Computed values

## Zn-doped polar orthorhombic Hf0.5Zr0.5O2 (Pca2₁) with Zn on 3.12% of cation sites and charge-compensating vacancies on 1.56% of O sites, coherently strained (001) film, +2% biaxial, disorder represented by one Zr16Hf15ZnO63 quasirandom cell, single ferroelectric domain, 1-axis long, 3-axis parallel to the fluorite-referenced polarization
DFT (PBEsol) results
remark: not checked against measurements
piezoelectric stress coefficient e33: -1.89 C/m2
piezoelectric stress coefficient e31: -2.72 C/m2
piezoelectric stress coefficient e32: -1.88 C/m2
piezoelectric stress coefficient e15: -0.50 C/m2
piezoelectric stress coefficient e24: 0.52 C/m2

## first transition state for hydrolysis of the In-Sb bond of the InSb cluster model InCl2(H2O)-SbH2 in aqueous solution, 3 further explicit waters, in pure water, hydrolysis; at this point: H transfer
ωB97M-V/SMD//B3LYP-D4 results
WBI(In–Sb_leaving): 0.81
q_IAO(central In): 1.08 e
intrinsic atomic orbital (IAO) charge of the departing antimony: 0.46 e

## amorphous In-Zn oxide (In:Zn = 5:1), In atom (with a share of the trapped electrons; neighbours O at 2.12, 2.16 and 2.19 Å; nearest metal Zn at 2.78 Å; 2.99 Å from the defect) at interstitial H (charge -1; as a hydroxyl; nearest metals Zn at 2.5 Å, In at 2.6 Å, In at 2.8 Å, In at 2.9 Å and In at 2.9 Å)
LAK ΔSCF on r²SCAN geometries results
remark: not checked against measurements; a learned potential made the glass; it may ionize in a larger cell; metals trap two of the electrons, and in HSE06 such forms are almost never as stable as charge +1; includes a lasting rearrangement of the glass; without the cell's charged background, about 0.2 eV higher per unit of positive charge
In 3d chemical shift in binding energy, referenced to the average of all In sites in the defect-free film: -0.60 eV

## amorphous InGaZnO4 with a low mass density of 5.24 g cm⁻³, O atom (bonded to 3 In and 1 Zn; 2.85 Å from the defect) at an O vacancy (charge 0; the missing O was bonded to 2 In and 2 Zn; nearest metals In at 1.5 Å, Zn at 2.3 Å, In at 2.3 Å, Zn at 3.3 Å and Ga at 3.4 Å)
HSE06 on r²SCAN geometries results
remark: such values missed their lab check; a learned potential made the glass
¹⁷O C_Q: 2.93 MHz

## unsupported (010) nanosheet comprising 6 cationic layers of orthorhombic Pca21-Hf0.5Zr0.5O2, polar axis c, Hf and Zr in alternate planes, in-plane lattice relaxed, with areas as cut, bare
one-shot HSE06 on r²SCAN+rVV10 orbitals and geometries results
remark: this method missed its lab check; the k-mesh can miss a band edge
average bulk-referenced IP of the two surfaces: 8.57 eV

## gaseous TiI3⁺, singlet, cation of: titanium triiodide
ωB97X-D3(BJ) results
ω_1 (harmonic, 6 modes in ascending order): 63 cm⁻¹
ω_2 (harmonic, 6 modes in ascending order): 63 cm⁻¹
ω_3 (harmonic, 6 modes in ascending order): 64 cm⁻¹
ω_4 (harmonic, 6 modes in ascending order): 266 cm⁻¹
ω_5 (harmonic, 6 modes in ascending order): 405 cm⁻¹
ω_6 (harmonic, 6 modes in ascending order): 405 cm⁻¹

## reaction Ru(Me-amd)(CO)* → Ru(CO)* + Me-amd* on Al-terminated RuAl(100), Me-amd: N,N'-dimethylacetamidinate
optB88-vdW//rev-vdW-DF2 results
remark: the same calculation in rev-vdW-DF2 missed its lab check
activation barrier relative to the adsorbed reactant: 0.72 eV

## Ni-doped, O-deficient tetragonal ZrO2 (P42/nmc) with Ni on 3.12% of cation sites and compensating vacancies on 1.56% of O sites, fully relaxed, single Zr31NiO63 SQS
r²SCAN+rVV10 results
remark: this method missed its lab check
average clamped static dielectric constant: 46.2
smallest principal value of εr^S (static): 19.2
intermediate principal clamped static permittivity ε^S: 58.4
ε_max^S (static, largest principal value): 61.1

## Ta (Im-3m, #229), freestanding 3.98-nm-thick (110)-oriented thin film, thickness 17 ML, temperature 300 K, current direction [1-1-1], resolved by atomic-sphere weights
r2SCAN meta-GGA results
ballistic conductance projected onto layer 1 from the top, normalized to the total: 5.8 %
ballistic conductance projected onto layer 2 from the top, normalized to the total: 4.6 %
ballistic conductance projected onto layer 3 from the top, normalized to the total: 5.8 %
ballistic conductance projected onto layer 4 from the top, normalized to the total: 6.0 %
ballistic conductance projected onto layer 5 from the top, normalized to the total: 6.1 %
ballistic conductance projected onto layer 6 from the top, normalized to the total: 6.2 %

## amorphous In-Zn-O with In:Zn = 2:1, In atom (neighbours O at 2.09, 2.11, 2.13 and 2.58 Å; H at 1.88 Å; nearest metal In at 3.37 Å; 1.88 Å from the defect) at an O vacancy holding one H (charge +1; as H on metal; the missing O was bonded to 3 In; nearest metals In at 2.0 Å, In at 2.1 Å, In at 2.8 Å, In at 3.3 Å and In at 3.7 Å)
LAK on r²SCAN geometries results
remark: such values missed their lab check, which had only other elements; a learned potential made the glass
C_Q(¹¹⁵In): -179 MHz
quadrupolar asymmetry parameter ηQ: 0.64

## gas-phase silylation reaction TiBr4 + SiH4 → Ti(SiH3)Br3 + HBr
CCSD(T)//ωB97X-D3(BJ) results
remark: not checked against measurements; its basis overbinds saddles with such heavy atoms, so the barrier is probably too low
enthalpy of activation at 298 K (singlet pathway, from separated reactants): 195.6 kJ/mol

## wurtzite-structure GaN with 25% of its cation sites occupied by Sc, (0001) film, biaxial strain ε = +1%, one quasi-random cation arrangement in a Ga36Sc12N48 cell
DFT-LDA results
remark: the same calculation in r2SCAN+rVV10 missed its lab check
εxx^∞ (x ⊥ c): 6.10
extraordinary component of the high-frequency dielectric tensor, E ∥ c: 6.26

## β-Si3N4(0001) with 6.0 NH2 and 6.0 NH per nm², etch step (*N)2(*NH)GeF + H2O(g) → (*N)2GeF(OH)···*NH2 (H2O adding across the Ge-N back bond (to *NH); Ge in place of the reacting Si atom), 1.50 nm² cell
HSE06-D3(BJ)//r²SCAN+rVV10 with a ωB97M-V cluster correction results
remark: r2SCAN+rVV10 missed its lab check on barriers
activation energy from the adsorbed state: 1.52 eV
transition-state energy relative to the separated reactants: 1.07 eV
ΔE‡_rev: 0.79 eV

## HfO2 (Pca21), interstitial Ti
r²SCAN with HSE06 band edges results
remark: a lower state may be missing; less sure for a partly filled d or f shell; the host's gap may be too narrow
trap level Et − Ev (3+/2+): 3.29 eV
trap depth Ec − Et (3+/2+): 2.80 eV
trap level Et − Ev (0/2-): 5.38 eV
trap depth Ec − Et (0/2-): 0.70 eV

## WC (P-6m2, #187), vacancy-assisted Ru migration, C-substitutional, in a pair with V_C, rich limits at Δμi = 0 or zero vacancy formation energy, whichever is reached first, without other compounds
r2SCAN meta-GGA results
remark: this method missed its lab check; an upper bound; diffusion in real samples may be far faster
diffusion activation energy at the equilibrium vacancy concentration under W-rich conditions: 4.77 eV
diffusion activation energy at the equilibrium vacancy concentration under C-rich conditions: 5.23 eV

## amorphous In-Ga-Zn oxide (In:Ga:Zn = 1:1:2), Zn atom (bonded to 4 O; 2.43 Å from the defect) at interstitial H (charge -1; as a hydroxyl; nearest metals Zn at 2.4 Å, Zn at 2.5 Å, In at 2.7 Å, Zn at 2.8 Å and Zn at 3.3 Å)
HSE06 on r²SCAN geometries results
remark: such values missed their lab check; a learned potential made the glass; metals trap two of the electrons, and in HSE06 such forms are almost never as stable as charge +1; includes a lasting rearrangement of the glass
⁶⁷Zn quadrupolar coupling constant C_Q: 18.3 MHz

## corundum (Al2O3), As incorporated on the O sublattice, charge state +5, As relaxed off-center, resembling an interstitial–vacancy pair
HSE06 (partly with r²SCAN force constants) + T-matrix results
remark: not checked against measurements; the defect's scattering is probably a little low; a weak resonance can come from the cell's size; rough, as an atom is too loosely held to be harmonic
resonance frequency for phonon scattering: 1.6 THz

## CH3C(O)CHC(CH2)O* decomposition to CH3CCHC(CH2)O* + O* over Co/Si-terminated CoSi(100) with 15.4 atoms/nm² of predeposited silicon, periodic surface cell of 1.17 square nanometres
harmonic transition-state theory on optB88-vdW//rev-vdW-DF2 results
remark: the same calculation in rev-vdW-DF2 missed its lab check on clean surfaces' barriers; the surface itself rearranges; an adsorbed state may be short-lived; the layer rearranges into a higher form than its reference, and a lower one may exist
lg(k_fwd/s⁻¹) at 200 °C: 9.7
lg(k_fwd/s⁻¹) at 300 °C: 10.3
lg(k_fwd/s⁻¹) at 400 °C: 10.7

## an isolated pair of neutral Ga and Ag atoms, lowest electronic state found
scalar-relativistic r²SCAN results
highest occupied molecular orbital energy at a separation of 1.3 Å: -4.05 eV
highest occupied molecular orbital energy at a separation of 1.4 Å: -4.13 eV
highest occupied molecular orbital energy at a separation of 1.5 Å: -4.22 eV
highest occupied molecular orbital energy at a separation of 1.6 Å: -4.30 eV
highest occupied molecular orbital energy at a separation of 1.8 Å: -4.41 eV
highest occupied molecular orbital energy at a separation of 2 Å: -4.48 eV

## the gas-phase reaction ZnH(OiPr) → ZnH(OH) + propene
ωB97M-V//PBE0-D3(BJ) results
remark: not checked against measurements
enthalpy of activation at 298 K (one step): 254.1 kJ/mol
one-step free-energy barrier, ΔG‡, at T = 298 K and p = 1 bar: 251 kJ/mol
one-step free-energy barrier, ΔG‡, at T = 500 K and p = 1 bar: 248 kJ/mol
one-step free-energy barrier, ΔG‡, at T = 700 K and p = 1 bar: 245 kJ/mol

## ZnO (P63mc) with Mo on 2.78% of the Zn sites (1.2×10²¹ cm⁻³), periodic array of neutral dopants, at the undoped r2SCAN lattice, site symmetry 3m, no spin-orbit coupling
TASK on r²SCAN geometries results
remark: the same calculation in HSE06 missed its lab check; the Fermi level is uncertain; dopant states pin the Fermi level, so the carrier count is an estimate
height of the Fermi level above the valence band top: 3.428 eV
increase in the optical gap ΔEg,opt: 1.548 eV

## F/O/Ru(0001) coadsorption system (23.8 F/nm² added to 1/4 ML of hcp-site O in a 2×2 pattern), removal of one surface atom as RuO2F2(g), in-plane supercell area: 1.01 nm2
RPBE//r²SCAN+rVV10 results
remark: not checked against measurements; a rebuilt layer, which a real surface needn't reach; an upper bound
energy of removal at the most favourable site found, using surface ligands where any are needed: 2.00 eV

## gas-phase dissociative ionization e⁻ + MoF5(NHMe) → MoF4(NHMe) + F⁺ + 2 e⁻
B2GP-PLYP-D3(BJ)//ωB97X-D3(BJ) results
remark: not checked against measurements
thermodynamic threshold energy at 0 K: 20.75 eV

## gaseous GeMe2(NH2)2
PBE0-D3(BJ) results
molecular dipole moment: 1.11 D
energy of the highest occupied molecular orbital: -6.66 eV
theoretical HOMO/LUMO gap, ΔEH-L: 6.23 eV
vibrational zero-point energy: 328.1 kJ/mol
S⦵(298 K): 384 J/(mol K)
harmonic wavenumber of the strongest infrared band: 531 cm⁻¹

## Al adatom layer on Al-terminated Al3Ta(110), periodic surface cell of 1.4 square nanometres
rev-vdW-DF2 results
remark: lies above a mixture of thinner and denser layers in rev-vdW-DF2
φ (coverage 8.6 nm⁻²): 4.25 eV
q_Bader per adsorbate (average, 8.6 nm⁻²): 0.02 e
φ (coverage 10.8 nm⁻²): 4.26 eV
q_Bader per adsorbate (average, 10.8 nm⁻²): 0.03 e
φ (coverage 12.9 nm⁻²): 4.31 eV
φ (coverage 15.1 nm⁻²): 4.32 eV

## one Rh atom on defect-free freestanding single-layer 1T-SnS2
RPBE on r²SCAN+rVV10 geometries results
remark: the same calculation in r2SCAN+rVV10 missed its lab check
binding energy at the global-minimum site with respect to the free atom, positive if bound: 4.05 eV
relative energy of the permeation transition state (reference: isolated atom): -2.01 eV

## α-quartz SiO2(0001) with 9.7 geminal silanols per nm², C atom (in C3H10N, which has no bond to the surface; bonded to 3 H and C) of reacted HNEtMe (turned into C3H10N (with H from the slab, with no bond to the surface)), coverage 0.70 per nm²
HSE06 ΔSCF on r²SCAN+rVV10 geometries results
remark: not checked against measurements; other products may be lower
core-level C 1s binding-energy shift (relative to C bonded to 3 H and C in gaseous HNEtMe): 0.54 eV

## NiSi (Pnma), MnP-type structure, axes b < a < c, in tension along [101], other stresses relaxed
DFT (PBEsol) results
remark: not well converged with the k-mesh, so an early peak may not be real; past the peak, where the crystal may have given way
true tensile stress at 4.1% strain: 4.73 GPa

## monoclinic β-Ga2O3 (C2/m) with 8.33% of the Ga atoms replaced by Si (3.2×10²¹ cm⁻³), charge-neutral periodic doping, site bonded to 4 oxygen atoms, cell fixed to the undoped r2SCAN lattice, no spin-orbit interaction
TASK on r²SCAN geometries results
remark: not checked against measurements
number of conduction electrons per impurity atom: 1

## gas-phase dissociative ionization e⁻ + CMe2 → CMe + CH3⁺ + 2 e⁻
r²SCAN-D4//ωB97X-D3(BJ) results
remark: not checked against measurements; a ground state's spin is unsure
thermodynamic threshold energy at 0 K: 13.44 eV

## polar dissociation of an isolated RhF6 molecule to RhF5⁺ and F⁻ by electron impact
ωB97M-V//ωB97X-D3(BJ) results
remark: not checked against measurements
thermodynamic threshold energy at 0 K: 11.25 eV

## fluorinated (111)-oriented bixbyite Y2O3 surface with 3.1 × 10¹⁴ bridging F atoms/cm², etch step *YF2 + HCl(g) → *YF2-Cl + H (on 1 O) (HCl splitting its H-Cl bond), lateral cell size: 1.94 nm²
r²SCAN+rVV10 results
vibrational zero-point correction to ΔE_ads of the unreacted molecule: 0.05 eV
ZPE correction to the reaction energy (separated reactants → product): 0.14 eV